AlSiS (space group R-3m, #166)
functional: r²SCAN+rVV10
modulus of rigidity: 27 GPa
Young's modulus E: 66 GPa

pyrochlore La2Ce2O7
functional: r²SCAN+rVV10
modulus of rigidity: 66 GPa
Young's modulus E: 171 GPa

Ti2V3C4 (space group C2/m, #12)
functional: r²SCAN
modulus of rigidity: 164 GPa
Young's modulus E: 397 GPa

Mg3Al2N4 (space group C2/c, #15)
functional: r²SCAN
modulus of rigidity: 89 GPa
Young's modulus E: 221 GPa

In4SnSe4 (space group Pa-3, #205)
functional: r²SCAN+rVV10
modulus of rigidity: 16 GPa
Young's modulus E: 40 GPa

La2Pt3Si5 (space group Ibam, #72)
functional: r²SCAN
modulus of rigidity: 71 GPa
Young's modulus E: 183 GPa

BaSr2UN4 (space group Fmm2, #42)
functional: r²SCAN
modulus of rigidity: 37 GPa
Young's modulus E: 96 GPa

Sm7Rh3 (space group P6_3mc, #186)
functional: r²SCAN
modulus of rigidity: 20 GPa
Young's modulus E: 53 GPa